DFT results

- TiSiO4 [C2], -1% biaxial strain in the (001) plane: CHGNet 0.3.0 (machine-learned potential) volume 20.4 Å³ per atom
- Al12As9P2Sb [Pm], (010)-plane biaxial strain: -1.2%: DFT-PBEsol (remark: doubtful: it includes the strain energy of another functional's geometry) strain energy -1.065 meV/atom
- disilicon dinitride oxide [Cmc21], +2.4% biaxial strain parallel to (010), zero out-of-plane strain: PBE0@PBE calculated electronic band gap 6.77 eV
- PdInSn2 [P-3m1]: PET-OMat-S (machine-learned potential) (remark: without LO-TO splitting) maximum zone-center phonon frequency (no LO-TO splitting) 176 1/cm
- willemite-II Si3N4 [I-43d], +1% uniaxial strain along [111]: DFT (LDA) strain energy 1.413 meV/atom, uniaxial stress (tension positive) 5.027 GPa
- rock-salt TiN [Fm-3m]: AM05 elastic tensor component C44 165.3 GPa, ν_H 0.233, longitudinal sound velocity v_l (polycrystalline) 10.13 km s⁻¹, S-wave velocity of the polycrystalline material 5.980 km s⁻¹, Debye temperature (elastic) 937.9 K [observed: C44 163 GPa (cubic), Poisson's ratio 0.25, longitudinal speed of sound 9.4 km/s (Brillouin scattering), transverse speed of sound 5.72 km/s (Brillouin scattering), Debye temperature 636 K (B1, calorimetric, computed per mole of metal atoms, not per mole of all atoms, low-temperature specific heat)]
- MnS [Fm-3m]: DFT (r2SCAN) (remark: not the ground state) net spin moment 2.50 μB per atom
- Cd6Zn2S3Se5 [R3m]: DFT-PBEsol a-axis length 3.841 Å, c 76.12 Å, ρ 6.639 g/cm^3, average distance from each atom to its closest neighbor 2.701 Å